{"formula": "diamond cubic Si", "sg": "Fd-3m", "case": "In on Si's site next to interstitial Cu, charge 0, atom: In with 4 Si at 2.50 to 2.60 Å and 1 Cu at 2.69 Å, part of the defect", "xc": "r2SCAN ΔSCF", "remark": "such values missed their lab check, which had only other elements; one k-point can split like atoms by about 0.3 eV", "core-level In 3d binding-energy shift (relative to In on Si's site at charge -1) [eV]": 0.50, "initial-state part of the In 3d shift (relative to In on Si's site at charge -1) [eV]": 0.50, "final-state (screening) part of the In 3d shift (relative to In on Si's site at charge -1) [eV]": 0.00}
{"formula": "shorted MIM capacitor with a wurtzite Al₀.₆₇Sc₀.₃₃N(0001) dielectric and Mo(110) electrodes", "case": "8 cation planes thick, ordered alloy with zigzag chains of the rarer cation, bcc Mo strained to fit the film, abrupt single-domain model, with 2/3 N added for each outermost cation at its top interface, at the top electrode", "xc": "r2SCAN+rVV10", "remark": "this method missed its lab check; an electrode reconstructed; includes any change in the interface's bonding", "change in the electron barrier on polarization switching (pointing away from the electrode minus toward it) [eV]": 0.14, "change in the electron barrier on polarization switching (pointing away from the electrode minus toward it, scaled to a thick film) [eV]": 0.14, "effective screening length [Å]": 0.006}
{"formula": "WC", "sg": "P6̄m2, hexagonal", "case": "Ru diffusing interstitially", "xc": "optB86b-vdW on r2SCAN geometries", "remark": "not checked against measurements", "migration barrier (within the (001) plane) [eV]": 0.74, "upper bound on the migration barrier (in all three dimensions) [eV]": 3.48, "solution energy at the highest saddle (against bulk Ru) [eV]": 11.55}
{"formula": "MoO(NH)Cl₃* → MoONCl₃* + H* on the Mo/N-terminated β-Mo₂N(001) surface", "xc": "rev-vdW-DF2", "remark": "this method puts whole depositions too far uphill", "reaction energy (each species adsorbed separately) [eV]": 0.56}